{"formula": "PbCd₂SeS₂", "sg": "Cm, No. 8", "xc": "TPSS", "computed band gap [eV]": 1.94}
{"formula": "SrGa2Se2Te2", "sg": "Cccm", "xc": "PBE0", "computed band gap [eV]": 2.58}
{"formula": "GaBrI₂", "sg": "C2/m, No. 12", "xc": "DFT-LDA", "computed band gap [eV]": 1.94}
{"formula": "MgHg2ZnTe4", "sg": "P3m1", "xc": "hybrid DFT (HSE06)", "computed band gap [eV]": 0.86}
{"formula": "ordered AlP₀.₄As₀.₆", "sg": "I4̄m2, No. 119", "case": "at 1.5 GPa", "xc": "hybrid DFT (HSE06)", "computed band gap [eV]": 2.09}
{"formula": "TaCr2", "sg": "I41/amd", "xc": "HSE12s", "computed band gap [eV]": 0.00}
{"formula": "Sc₃ZnC", "sg": "Pm3̄m, No. 221", "xc": "HSEsol", "computed band gap [eV]": 0.00}
{"formula": "Rb₂K₂SeS", "sg": "Pmn2₁, No. 31", "case": "(010) in-plane biaxial strain of -0.5%", "xc": "hybrid DFT (HSE06)", "computed band gap [eV]": 3.07}
{"formula": "beta-PbO2", "sg": "P42/mnm", "case": "+2.4% biaxial strain in the (100) plane", "xc": "DFT (r2SCAN)", "remark": "doubtful: the gap is so narrow that the bands may be crossed or inverted", "computed band gap [eV]": 0.07, "experiment": "unstrained PbO2 (β, P42/mnm): optical gap 1.7 eV"}
{"formula": "Cd2Zn3SeTe4", "sg": "R3m", "xc": "hybrid DFT (HSE06)", "computed band gap [eV]": 1.44}
{"formula": "polar orthorhombic ZrO₂", "xc": "AM05", "computed band gap [eV]": 3.83, "experiment": "ZrO2 (phase not stated): band gap 5.8 eV (gate oxide)"}
{"formula": "Sr2AlNbO6", "sg": "Fm-3m", "xc": "optB88-vdW", "computed band gap [eV]": 2.92}